Computed values

When MnRhPt2 (P4/mmm) is calculated with r2SCAN + SOC, the orbital moments (spins along c, Mn) is 0.027 μB and the orbital moments (spins along a, Mn) is 0.034 μB.
We ran r2SCAN meta-GGA on Sc2CBi (R-3m) and found that its daylight through a 10 nm film is 30 %.
When AgP2O6 (Cmcm) (calculated at 300 K) is calculated with r2SCAN meta-GGA, the median speed (heat carriers along the best direction) is 3.3 km/s and the median lifetime (heat carriers along the best direction) is 1.3 ps.
When Li6CdF12 (R-3) is calculated with HSE06 hybrid DFT, the computed band gap is 0.32 eV.
When RbUS2 (R-3m) is calculated with r2SCAN+rVV10, the states at the Fermi level is 0.15 per eV per atom.
When MgZnS2 (Cm) is calculated with r2SCAN meta-GGA, the widest phonon gap is 17 cm-1.
We ran r2SCAN+rVV10 on YO(NO3) (Pcca) (calculated at 300 K) and found that its lattice thermal conductivity within one 100 nm grain (a) is 4.3 W/(m K), its lattice thermal conductivity within one 100 nm grain (b) is 0.97 W/(m K) and its lattice thermal conductivity within one 100 nm grain (c) is 4.6 W/(m K).
We ran r2SCAN meta-GGA on Y(HCO2)3 (R3m) and found that its rms displacement along one axis at 0 K (Y) is 0.037 Å, its rms displacement along one axis at 0 K (H) is 0.145 Å, its rms displacement along one axis at 0 K (C) is 0.061 Å and its rms displacement along one axis at 0 K (O) is 0.064 Å.
When InCrF3 (P-1) is calculated with r2SCAN+U+rVV10 shifted to the HSE06 gap, the refractive index at 589 nm (at 43° from a) is 1.99, the refractive index at 589 nm (at 44° from c) is 2.62 and the refractive index at 589 nm (at 34° from b) is 9.07.
When MnPdAs (Pnma) is calculated with r2SCAN + SOC, the orbital moments (spins along b, Mn) is 0.008 μB and the orbital moments (spins along c, Mn) is 0.008 μB.
We ran r2SCAN+U on ahlfeldite (NiSeO3·2H2O) (calculated at 300 K) and found that its four phonon percent of heat carrying phonons scattering is 7 and its tunnelling percent of conductivity is 13.
We ran r2SCAN meta-GGA on ZrPtH (P4/nmm) and found that its field gradient Vzz (Pt) is -9.31 ×10²¹ V/m² and its field gradient's asymmetry (Pt) is 0.00.